[r²SCAN+U] Li2VF5·H2O (P-1, #2): principal EFG component Vzz at the V site = -8.61 ×10²¹ V/m², EFG asymmetry parameter η at the V site = 0.16, magnitude of the V quadrupole coupling constant = 10.8 MHz, highest ν_NQR(V) = 2.31 MHz, principal EFG component Vzz at the O site = -12.3 ×10²¹ V/m², EFG asymmetry parameter η at the O site = 0.78
[r²SCAN+rVV10] Ca1 P1 Rb1 Se4 (P21/m, #11): principal EFG component Vzz at the Rb site = 2.91 ×10²¹ V/m², EFG asymmetry parameter η at the Rb site = 0.61, magnitude of the Rb quadrupole coupling constant = 9.39 MHz, highest ν_NQR(Rb) = 4.98 MHz, principal EFG component Vzz at the Ca site = 1.54 ×10²¹ V/m², EFG asymmetry parameter η at the Ca site = 0.81
[r²SCAN+rVV10] C13H15FO2 (P-1, #2): principal EFG component Vzz at the F site = 26.9 ×10²¹ V/m², EFG asymmetry parameter η at the F site = 0.17
[DFT (r2SCAN)] Li1 O5 Pa1 V1 (C2/c, #15): principal EFG component Vzz at the Li site = 0.20 ×10²¹ V/m², EFG asymmetry parameter η at the Li site = 0.89, magnitude of the Li quadrupole coupling constant = 0.194 MHz, highest ν_NQR(Li) = 0.109 MHz, principal EFG component Vzz at the V site = 7.81 ×10²¹ V/m², EFG asymmetry parameter η at the V site = 0.20
[DFT (r2SCAN)] Ba1 Cs4 O18 P6 (P31c, #159): principal EFG component Vzz at the Ba site = 5.48 ×10²¹ V/m², EFG asymmetry parameter η at the Ba site = 0.00, magnitude of the Ba quadrupole coupling constant = 31.3 MHz, highest ν_NQR(Ba) = 15.6 MHz
[DFT (r2SCAN)] Zr2Fe2Al (Cmmm): principal EFG component Vzz at the Zr site = -2.04 ×10²¹ V/m², EFG asymmetry parameter η at the Zr site = 0.80, magnitude of the Zr quadrupole coupling constant = 8.69 MHz, highest ν_NQR(Zr) = 2.37 MHz, principal EFG component Vzz at the Fe site = 6.28 ×10²¹ V/m², EFG asymmetry parameter η at the Fe site = 0.99
[DFT (r2SCAN)] H4 Mg2 Ru1 (Cmcm, #63): principal EFG component Vzz at the Mg site = 2.56 ×10²¹ V/m², EFG asymmetry parameter η at the Mg site = 0.89, magnitude of the Mg quadrupole coupling constant = 12.3 MHz, highest ν_NQR(Mg) = 3.31 MHz, principal EFG component Vzz at the Ru site = -3.09 ×10²¹ V/m², EFG asymmetry parameter η at the Ru site = 0.82
[r²SCAN+rVV10] N2 S2 Te1 (C2/m, #12): principal EFG component Vzz at the N site = -11.5 ×10²¹ V/m², EFG asymmetry parameter η at the N site = 0.01, magnitude of the N quadrupole coupling constant = 5.66 MHz, highest ν_NQR(N) = 4.25 MHz, principal EFG component Vzz at the Te site = 1.57 ×10²¹ V/m², EFG asymmetry parameter η at the Te site = 0.04
[r²SCAN+rVV10] La4SnBiSe2 (P2/m): principal EFG component Vzz at the Sn site = 1.11 ×10²¹ V/m², EFG asymmetry parameter η at the Sn site = 0.01, principal EFG component Vzz at the Bi site = 5.28 ×10²¹ V/m², EFG asymmetry parameter η at the Bi site = 0.56, magnitude of the Bi quadrupole coupling constant = 53.8 MHz, highest ν_NQR(Bi) = 8.74 MHz
[DFT (r2SCAN)] Pd3 Zn1 (I4/mmm, #139): principal EFG component Vzz at the Zn site = 0.06 ×10²¹ V/m², EFG asymmetry parameter η at the Zn site = 0.00, magnitude of the Zn quadrupole coupling constant = 0.163 MHz, highest ν_NQR(Zn) = 0.049 MHz
[r²SCAN+rVV10] C16H16BrF3O2 (P21, #4): principal EFG component Vzz at the Br site = 73.8 ×10²¹ V/m², EFG asymmetry parameter η at the Br site = 0.13, magnitude of the Br quadrupole coupling constant = 551 MHz, highest ν_NQR(Br) = 276 MHz
[DFT (r2SCAN)] S8 V4 Zr1 (P63/mmc, #194): principal EFG component Vzz at the Zr site = -10.3 ×10²¹ V/m², EFG asymmetry parameter η at the Zr site = 0.03, magnitude of the Zr quadrupole coupling constant = 44.0 MHz, highest ν_NQR(Zr) = 13.2 MHz
[DFT (r2SCAN)] Au1 In1 S4 Zn2 (I-42m, #121): principal EFG component Vzz at the Zn site = 1.41 ×10²¹ V/m², EFG asymmetry parameter η at the Zn site = 0.00, magnitude of the Zn quadrupole coupling constant = 4.16 MHz, highest ν_NQR(Zn) = 1.25 MHz, principal EFG component Vzz at the In site = -5.91 ×10²¹ V/m², EFG asymmetry parameter η at the In site = 0.00
[DFT (r2SCAN)] Fe1 La1 N4 Zr2 (Cmcm, #63): principal EFG component Vzz at the Zr site = -2.91 ×10²¹ V/m², EFG asymmetry parameter η at the Zr site = 0.81, magnitude of the Zr quadrupole coupling constant = 12.4 MHz, highest ν_NQR(Zr) = 3.38 MHz
[DFT (r2SCAN)] Ca1 Rh2 Zn9 (I41/amd, #141): principal EFG component Vzz at the Ca site = 0.17 ×10²¹ V/m², EFG asymmetry parameter η at the Ca site = 0.00, magnitude of the Ca quadrupole coupling constant = 0.168 MHz, highest ν_NQR(Ca) = 0.036 MHz, principal EFG component Vzz at the Rh site = -4.46 ×10²¹ V/m², EFG asymmetry parameter η at the Rh site = 0.98
[DFT (r2SCAN)] Mn2 Pd9 Rh1 (P4/mmm, #123): principal EFG component Vzz at the Mn site = 0.07 ×10²¹ V/m², EFG asymmetry parameter η at the Mn site = 0.00, magnitude of the Mn quadrupole coupling constant = 0.527 MHz, highest ν_NQR(Mn) = 0.158 MHz
[r²SCAN+rVV10] Al2 I8 Mg1 (C2/m, #12): principal EFG component Vzz at the Mg site = 0.64 ×10²¹ V/m², EFG asymmetry parameter η at the Mg site = 0.02, magnitude of the Mg quadrupole coupling constant = 3.07 MHz, highest ν_NQR(Mg) = 0.921 MHz, principal EFG component Vzz at the Al site = -1.03 ×10²¹ V/m², EFG asymmetry parameter η at the Al site = 0.68
[r²SCAN+rVV10] BaCeP2 (R-3m): principal EFG component Vzz at the P site = 0.72 ×10²¹ V/m², EFG asymmetry parameter η at the P site = 0.00
[r²SCAN+rVV10] C11H7ClO3 (P-1, #2): principal EFG component Vzz at the Cl site = 35.2 ×10²¹ V/m², EFG asymmetry parameter η at the Cl site = 0.11, magnitude of the Cl quadrupole coupling constant = 69.5 MHz, highest ν_NQR(Cl) = 34.8 MHz
[DFT (r2SCAN)] Ag1 Pd3 Sr2 Zn4 (P-4m2, #115): principal EFG component Vzz at the Sr site = -0.53 ×10²¹ V/m², EFG asymmetry parameter η at the Sr site = 0.93, magnitude of the Sr quadrupole coupling constant = 3.94 MHz, highest ν_NQR(Sr) = 0.608 MHz, principal EFG component Vzz at the Ag site = 9.01 ×10²¹ V/m², EFG asymmetry parameter η at the Ag site = 0.00
[r²SCAN+rVV10] Ag1 Na1 Se2 Tl2 (Ibam, #72): principal EFG component Vzz at the Na site = -0.34 ×10²¹ V/m², EFG asymmetry parameter η at the Na site = 0.42, magnitude of the Na quadrupole coupling constant = 0.844 MHz, highest ν_NQR(Na) = 0.434 MHz, principal EFG component Vzz at the Tl site = -6.07 ×10²¹ V/m², EFG asymmetry parameter η at the Tl site = 0.51
[DFT (r2SCAN)] Nb1 Ta4 Ti1 (P-3m1, #164): principal EFG component Vzz at the Ti site = 0.79 ×10²¹ V/m², EFG asymmetry parameter η at the Ti site = 0.00, magnitude of the Ti quadrupole coupling constant = 4.71 MHz, highest ν_NQR(Ti) = 1.01 MHz, principal EFG component Vzz at the Nb site = 0.48 ×10²¹ V/m², EFG asymmetry parameter η at the Nb site = 0.00
[r²SCAN+rVV10] Ag2 Br6 Li1 Pd1 (P1, #1): principal EFG component Vzz at the Li site = -0.054 ×10²¹ V/m², EFG asymmetry parameter η at the Li site = 0.77, magnitude of the Li quadrupole coupling constant = 0.052 MHz, highest ν_NQR(Li) = 0.029 MHz
[DFT (r2SCAN)] Hf1 Ni2 Sn2 (P4/nmm, #129): principal EFG component Vzz at the Hf site = 11.4 ×10²¹ V/m², EFG asymmetry parameter η at the Hf site = 0.00, magnitude of the Hf quadrupole coupling constant = 927 MHz, highest ν_NQR(Hf) = 199 MHz